First-principles data

Formula	Space group	Method	Remark	Formation energy per atom [eV atom⁻¹]
CoHf2Ni6	C2/m	optPBE-vdW	doubtful: it includes the strain energy of another functional's geometry	-0.43